1. Li₂MgSnSe₂S₂ [Pc, monoclinic]: SevenNet-0 (machine-learned potential) bulk modulus 31 GPa
2. Ta4Se5S3 [Cm]: DFT-r2SCAN density of states within about 0.4 eV of the Fermi level 0.447 states/eV per atom
3. Al₇P₅Sb₂ [Cm, monoclinic], ruthenium atom occupying an aluminum lattice site (site 1 of 7), 1 in 21: DFT-r2SCAN lattice constant a 6.943 Å, lattice constant b 3.974 Å, lattice constant c 23.10 Å, mean distance from the doped site to its 4 nearest neighbours 2.334 Å, change in volume per atom -0.770 %
4. TaWAu [P4/nmm, tetragonal], (100) slab, 8.2 Å film: SCAN+rVV10 (remark: doubtful: it includes the strain energy of another functional's geometry) surface energy 2.89 J/m²
5. Nb₃N [Pnma, orthorhombic], (100) slab, 11.0 Å film: DFT-HSE06 (remark: doubtful: it includes the strain energy of another functional's geometry) surface energy 2.53 J/m²
6. Sr₂Pd₄Sn₃As [P4̄m2, tetragonal], gold atom occupying a palladium lattice site (site 3 of 3), 1 in 16: DFT-PBEsol substitution energy 0.42 eV
7. Nb₄ZnSi [P4/mcc, tetragonal], germanium atom occupying a silicon lattice site, 1 in 4: DFT-r2SCAN density of states within about 0.4 eV of the Fermi level 0.663 states/eV per atom
8. Li₄SrAs₂ [R3̄m, rhombohedral], (112̄0) slab, 10.9 Å film: HISS electron affinity 2.57 eV
9. Y₆Rh₅Pd [Cmmm, orthorhombic], (010) slab, 14.4 Å film: DFT-HSE06 (remark: doubtful: it includes the strain energy of another functional's geometry) surface energy 1.32 J/m²
10. Sn₂Si₄C₅Ge [P2, monoclinic], neutral germanium-on-tin antisite defect, 24-atom cell, from the pure elements: DFT-HSE06 formation energy -0.86 eV
11. Sb2SeTe2 [C2/m], sheet, 2 layers: HSE06+D3 ionization potential 5.12 eV
12. LuNiAl₂ [Cmcm, orthorhombic]: vdW-DF-cx (remark: doubtful: it includes the strain energy of another functional's geometry) formation energy -0.65 eV per atom
13. Ta₂NbVN₄ [Pmm2, orthorhombic]: PBEsol+DMFT largest lasting moment of a d shell in the paramagnet 0.036 μB, largest instantaneous moment of a d shell 1.681 μB
14. Zr3Ta4C7 [P1], neutral C interstitial, 42-atom cell: r2SCAN+SOC density of states within about 0.4 eV of the Fermi level 0.267 states/eV per atom
15. AlB2-type VB2 [P6/mmm], Ru substituting for V, 1 in 8: DFT-r2SCAN substitution energy 3.07 eV
16. MgBe2P2 [P-3m1]: DFT (LDA) calculated smallest direct gap 3.050 eV
17. Ta₂Ru₃Pd₃ [Pmmm, orthorhombic], indium atom occupying a palladium lattice site (next to 2 Pd, 6 Ru and 4 Ta), 1 in 12: DFT (LDA) (remark: doubtful: it includes the strain energy of another functional's geometry) substitution energy 0.50 eV
18. TaGe₂ [P3₂12, trigonal], zinc atom occupying a germanium lattice site, 1 in 18: DFT-HSE06 substitution energy 0.04 eV
19. Li3AsSSe3 [Cm]: DFT-r2SCAN (remark: doubtful: the cell isn't fully relaxed) hole mass (harmonic mean over directions) 1.150 m_e
20. Co₂PdSi₂ [P4/mbm, tetragonal], (100) slab, 6.6 Å film: PBEsol+SOC work function 4.90 eV
21. CaAgGe₂ [Pnma, orthorhombic]: DFT-r2SCAN volume 21.3 Å³ per atom
22. KBiSTe [R3m, rhombohedral]: PET-OMAD-S (machine-learned potential) volume 31.1 Å³ per atom
23. VWSn [I4/mmm], (110) surface, 6.7 Å film: DFT-PBEsol work function 4.71 eV
24. Y₃As₂Bi [P3̄m1, trigonal], (101̄0) slab, 14.3 Å film: DFT-HSE06 calculated band gap 0.00 eV